Calculated properties

According to r2SCAN+rVV10//rev-vdW-DF2, the reaction Ru(CH2CHCHCH2)(PhEt)* + O* → Ru(CH2CHCCH2)(PhEt)* + OH* on Ru(10-15) precovered with 5.9 O per nm² (1.69 nm² cell, PhEt: ethylbenzene) (remark: the same calculation in rev-vdW-DF2 missed its lab check on clean surfaces' barriers; the layer rearranges into a higher form than its reference, and a lower one may exist; the search may have missed a lower arrangement of the layer; the clean surface's cell may differ in width) has an energy of the transition state less that on the clean surface, both relative to the gas of 2.09 eV.
At the rev-vdW-DF2 level, the reaction Rh(acac)(cod)* → Rh(acac)* + cod* on Rh(211) precovered with 11.2 B per nm² (1.78 nm² cell, acac: acetylacetonate, cod: 1,5-cyclooctadiene) (remark: this method missed its lab check on clean surfaces' barriers; the barrier may be far too high, as the path may not begin at the reactant's lowest pose; the clean surface was searched harder than the layer; DFT didn't follow the whole path; it binds differently on the clean surface) shows an energy of the transition state less that on the clean surface, both relative to the gas of 0.61 eV.
At the optB88-vdW//rev-vdW-DF2 level, the reaction Ni(EtCp)2* → Ni(EtCp)* + (EtCp)* on Al/Ni-terminated NiAl(110) precovered with 12.2 Al per nm² (1.64 nm² surface supercell) (remark: the same calculation in rev-vdW-DF2 missed its lab check on clean surfaces' barriers; DFT didn't follow the whole path; it binds differently on the clean surface; the clean surface's value is doubtful) shows an energy of the transition state less that on the clean surface, both relative to the gas of -0.50 eV.
According to rev-vdW-DF2, the reaction Rh(CH2CHCH)* → Rh* + CH2CHCH* on Al/Rh-terminated RhAl(110) precovered with 11.9 Al per nm² (1.01 nm² cell) (remark: this method missed its lab check on clean surfaces' barriers; the saddle has no imaginary mode on a rigid slab; the surface itself rearranges; it binds differently on the clean surface) has an energy of the transition state less that on the clean surface, both relative to the gas of -2.94 eV.
At the optB88-vdW//rev-vdW-DF2 level, CH3CH2OH* → CH3CH2O* + H* on acac-precovered Ir(111) (3.1 acac/nm²) (1.61 nm² cell, acac: acetylacetonate) (remark: the same calculation in rev-vdW-DF2 missed its lab check on clean surfaces' barriers; the layer has a lower arrangement that the search missed; the layer rearranges into a lower form than its reference; the search may have missed a lower arrangement of the layer; the clean surface's cell may differ in width) shows an energy of the transition state less that on the clean surface, both relative to the gas of 0.40 eV.
At the RPBE//rev-vdW-DF2 level, Ni(CH2CHCH2)2(ads) → Ni(CH2CHCH2)(CH2CHCH)(ads) + H(ads) over H-precovered (2.6 per nm²) Ni/Si-terminated NiSi(111) (1.16 nm² surface supercell) (remark: the layer rearranges into a higher form than its reference, and a lower one may exist; it binds differently on the clean surface) shows an energy of the transition state less that on the clean surface, both relative to the gas of 0.90 eV.
At the r2SCAN+rVV10//rev-vdW-DF2 level, the reaction SiH4* + Br* → SiH3* + HBr* on Si-terminated Mo3Si(110) precovered with 7.4 Br per nm² (1.35 nm² cell) (remark: the same calculation in rev-vdW-DF2 missed its lab check on clean surfaces' barriers; the barrier may be too high, as the path starts above the reactants' lowest state; the layer rearranges into a higher form than its reference, and a lower one may exist; only an estimate, as no saddle converged; it binds differently on the clean surface) shows an energy of the transition state less that on the clean surface, both relative to the gas of 4.33 eV.
According to r2SCAN+rVV10//rev-vdW-DF2, the Si3H8* → SiH3SiHSiH3* + H* reaction on tmm-precovered (2.1 tmm/nm²) RuSi(110) of CsCl type with Ru/Si termination (0.97 nm² cell, tmm: trimethylenemethane) (remark: the same calculation in rev-vdW-DF2 missed its lab check on clean surfaces' barriers; the barrier may be far too high, as the path may not begin at the reactant's lowest pose; the clean surface was searched harder than the layer) has an energy of the transition state less that on the clean surface, both relative to the gas of 1.11 eV.